the gas-phase reaction Y(iBu)3 → YH(iBu)2 + Me2C=CH2 was studied in ωB97M-V//PBE0-D3(BJ) (remark: not checked against measurements), where its reaction enthalpy at 298 K equals 96.7 kJ/mol, its Δ_rG (298 K, 1 bar) equals 44 kJ/mol, its Δ_rG (500 K, 1 bar) equals 6 kJ/mol and its Δ_rG (700 K, 1 bar) equals -34 kJ/mol.